Calculated properties

SevenNet-l3i5 (machine-learned potential) run on C38-type manganese aluminum germanide, (100) facet, 9.6 Å thick film finished: γ_surf = 1.30 J m⁻²
rigid-ion Morse (force field) run on Mg2ZnO3 (magnesium zinc oxide) (space group P-3m1), (10-10) facet, 10.3 Å thick film finished: γ_surf = 2.78 J m⁻²
SevenNet-l3i5+D3(BJ) (machine-learned potential) run on Ca2Ti2MnO8 (calcium titanium manganese oxide) (space group C2/m), (110) facet, 5.2 Å thick film finished: γ_surf = 1.12 J m⁻²
PET-OMAD-S (machine-learned potential) run on K2HCl (space group R-3m), (11-20) surface, 8.6 Å film finished: γ_surf = 0.26 J m⁻²
revTPSS run on Al4PAs2Sb (space group R3m), (11-20) facet, 4.1 Å thick film (remark: doubtful: it includes the strain energy of another functional's geometry) finished: γ_surf = 0.55 J m⁻²
DFT (PBEsol) run on CoNiSi2 (space group Pmm2), (110) surface, 6.5 Å film finished: γ_surf = 1.52 J m⁻²
DFT (PBEsol) run on HfMoN2 (hafnium molybdenum nitride) (space group Pnnm), (100) facet, 10.1 Å thick film finished: γ_surf = 2.35 J m⁻²
DFT (PBEsol) run on chalcopyrite CuInSe2 (space group I-42d), (110) surface, 4.2 Å film (remark: doubtful: it includes the strain energy of another functional's geometry) finished: γ_surf = 0.36 J m⁻²
PET-MAD-S 1.6+D3(BJ) (machine-learned potential) run on NaCl-type lithium iodide, (110) facet, 4.2 Å thick film finished: γ_surf = 0.26 J m⁻²
PET-OMAD-S (machine-learned potential) run on gamma-copper monoiodide (space group F-43m), (110) facet, 10.5 Å thick film finished: γ_surf = 0.17 J m⁻²
r2SCAN meta-GGA run on PtNi2Si6 (space group P-3m1), (11-20) surface, 7.9 Å film (remark: doubtful: it includes the strain energy of another functional's geometry) finished: γ_surf = 1.13 J m⁻²
DFT-LDA run on Ti3CN2 (space group C2/m), (100) facet, 9.0 Å thick film (remark: doubtful: it includes the strain energy of another functional's geometry) finished: γ_surf = 3.81 J m⁻²
PET-OMAD-S (machine-learned potential) run on half-Heusler PtTiGe (space group F-43m), (110) facet, 6.2 Å thick film finished: γ_surf = 2.00 J m⁻²
DFT (PBE) run on brookite titanium(IV) oxide (space group Pbca), (010) facet, 13.9 Å thick film finished: γ_surf = 0.82 J m⁻² [measured: TiO2 (brookite, Pbca): mean surface energy = 1 J/m² (calorimetry)]
MACE-MPA-0 (machine-learned potential) run on CdHgSTe (space group R3m), (11-20) surface, 4.4 Å film finished: γ_surf = 0.08 J m⁻²
PET-MAD-S 1.6 (machine-learned potential) run on Li2SiO3 (dilithium metasilicate) (space group Cmc21), (110) facet, 14.0 Å thick film finished: γ_surf = 1.11 J m⁻²
DFT (PBE) run on IrPd intermetallic (space group P4/mmm), (110) facet, 3.9 Å thick film finished: γ_surf = 2.04 J m⁻²
MACE-MPA-0 (machine-learned potential) run on B2 RuAl (space group Pm-3m), (110) surface, 12.5 Å film finished: γ_surf = 2.29 J m⁻²
DFT (PBEsol) run on CoNiCu intermetallic (space group Imm2), (010) facet, 9.0 Å thick film (remark: doubtful: it includes the strain energy of another functional's geometry) finished: γ_surf = 2.40 J m⁻²
DFT (PBE) run on BaSn intermetallic (space group Cmcm), (001) facet, 14.2 Å thick film finished: γ_surf = 0.48 J m⁻²
DFT (PBE) run on NbCu intermetallic (space group P63/mmc), (10-10) facet, 6.9 Å thick film (remark: doubtful: it includes the strain energy of another functional's geometry) finished: γ_surf = 1.14 J m⁻²
SevenNet-0 (machine-learned potential) run on karrooite (MgTi2O5) (space group Cmcm), (001) surface, 10.0 Å film finished: γ_surf = 1.02 J m⁻²
DFT-LDA run on SnS (space group Pnma), (010) surface, 4.0 Å film (remark: doubtful: it includes the strain energy of another functional's geometry) finished: γ_surf = 0.42 J m⁻²
r2SCAN meta-GGA run on zinc-blende ZnSe (space group F-43m), (110) surface, 10.0 Å film finished: γ_surf = 0.43 J m⁻² [measured: surface energy = 0.6 J/m² ((110) face, fracture energy, fracture experiments)]
DFT (PBEsol) run on Mg2ZnSi2 (magnesium zinc silicide) (space group P2/c), (001) facet, 16.7 Å thick film finished: γ_surf = 0.83 J m⁻²
RPBE run on CuZrSiAs (space group P4/nmm), (100) facet, 3.6 Å thick film (remark: doubtful: it includes the strain energy of another functional's geometry) finished: γ_surf = 1.25 J m⁻²
DFT (PBE) run on InGa2As3 (indium gallium arsenide) (space group Imm2), (010) facet, 18.7 Å thick film finished: γ_surf = 0.54 J m⁻²
DFT (PBE) run on ScAlN2 (scandium aluminum nitride) (space group R-3m), (11-20) facet, 9.2 Å thick film finished: γ_surf = 2.50 J m⁻²
DFT (PBEsol) run on CaCoNiAs2 (calcium cobalt nickel arsenide) (space group I-4m2), (100) facet, 6.0 Å thick film finished: γ_surf = 1.20 J m⁻²
DFT-LDA run on MoPt2-type Pt2V (space group Immm), (010) facet, 5.7 Å thick film (remark: doubtful: it includes the strain energy of another functional's geometry) finished: γ_surf = 3.20 J m⁻²
r2SCAN+D3(BJ) run on tetragonal LaC2 (space group I4/mmm), (100) surface, 3.9 Å film (remark: doubtful: it includes the strain energy of another functional's geometry) finished: γ_surf = 1.17 J m⁻²
PET-MAD-S 1.6 (machine-learned potential) run on rutile MgF2 (space group P42/mnm), (001) surface, 7.5 Å film finished: γ_surf = 1.21 J m⁻²